Simulation summary

Compound, Functional, Remark, Activation energy (E_a) relative to the adsorbed reactant state [eV]
"loss of one H atom from adsorbed CH2CCH to the Ru(10-11) surface, leaving CHCCH* and H*", RPBE//rev-vdW-DF2, -, 0.37
the reaction AlH2I* → AlH2* + I* on Mo(110), r2SCAN+rVV10//rev-vdW-DF2, the same calculation in rev-vdW-DF2 missed its lab check; a bond is so stretched that an adsorbate may be little more than its pieces, 0.03